Y2AlIn5 (I4/mmm); PBE; ΔEf -0.40 eV atom⁻¹
Tl2CO (P3m1), F substituting for O, 1 in 9; PBEsol; lattice parameter a 3.800 Å; c lattice constant 5.898 Å; ⟨dNN⟩ (dopant site, 4-fold coordination) 2.507 Å; relative change in mean atomic volume 1.367 %
BaFe2S4 (I4/m), (100) surface, 3.6 Å film; LDA (remark: doubtful); surface formation energy 0.51 J/m^2
ordered InSe0.5S0.5 (No. 164); r2SCAN+D3(BJ); electron band mass 0.14 m_e
Fe7Ru (P-6m2), neutral Fe vacancy (site 3 of 3), 24-atom cell; PBEsol (remark: doubtful: the cells may be in different spin or electronic states, so their differences needn't come from the stated change); DOS near EF (about ±0.4 eV) 1.232 states/eV per atom
LiSbO2 (No. 99), two-dimensional crystal, 2-layer slab; LDA (remark: doubtful); electron affinity 3.60 eV
BiSbSeTe2, two-dimensional crystal; PBEsol (remark: doubtful); electron affinity 4.66 eV
bcc Fe (1 1 0), film thickness 16.0 Å; PBE; DOS near EF (about ±0.2 eV) 1.051 states/eV per atom; near-EF spin polarization 21.48 %; largest single-site spin moment (m_max) 2.549 μ_B
HfTaCN (No. 1), Mo_Hf center (site 2 of 3), substitution level 1/6; r2SCAN+SOC (remark: doubtful: it includes the strain energy of another functional's geometry); substitution energy 2.36 eV
PdNiGeSi (No. 25), Sn_Ge center, x_Sn = 25%; revPBE; DOS near EF (about ±0.4 eV) 0.307 states/eV per atom
t-Se, Sb_Se center, +1.6% equibiaxial strain parallel to (0001), Sb doping level 3.7%; PBEsol; theoretical E_LUMO − E_HOMO 0.000 eV
PtPd5Si3 (No. 8), Si_Pd^× center (site 2 of 3), 27-atom supercell, elemental reference states; PBEsol; defect formation enthalpy ΔHf 2.49 eV